Calculated properties

At the PBEsol level, the (100) surface of orthorhombic MgSiN2 (space group Pna21) (10.6 Å film) shows a γ_surf of 2.04 J/m2.

At the RPBE level, the (111) surface of antifluorite Be2B (space group Fm-3m) (7.9 Å film) (remark: doubtful: it includes the strain energy of another functional's geometry) shows a γ_surf of 2.09 J/m2.

According to PBE, a (111) slab of lithium oxide (Li2O) (space group Fm-3m) (10.7 Å thick film) has a γ_surf of 0.53 J/m2.

According to LAK, a (010) slab of thallium tantalum sulfide (TlTaS3) (space group Pnma) (5.3 Å thick film) (remark: doubtful: it includes the strain energy of another functional's geometry) has a γ_surf of 0.37 J/m2.

According to EAM (force field), intermetallic Al2Cu(100) surface (space group C2/m) (15.9 Å thick film) has a γ_surf of 1.38 J/m2.

At the LDA level, AlBNSb(11-20) surface (space group R3m) (5.1 Å thick film) (remark: doubtful: it includes the strain energy of another functional's geometry) shows a γ_surf of 0.83 J/m2.

At the revPBE level, intermetallic ZrNb2(010) surface (space group Fmmm) (14.8 Å thick film) (remark: doubtful: it includes the strain energy of another functional's geometry) shows a γ_surf of 1.74 J/m2.

At the LDA level, 2H-NbLiS2(11-20) surface (5.0 Å thick film) (remark: doubtful: it includes the strain energy of another functional's geometry) shows a γ_surf of 1.74 J/m2.